* ordered Cd0.5Zn0.5Te (No. 31), -1% biaxial strain in the (001) plane: DFT-PBE average volume per atom 32 Å³ per atom
* W2MoO9 (No. 123), at 8 GPa: DFT (LDA) average volume per atom 13 Å³ per atom
* B2 TiAl (No. 221): PET-OMat-S (machine-learned potential) average volume per atom 16 Å³ per atom
* Cd2V3NiO8 (No. 2): PBE+U average volume per atom 12 Å³ per atom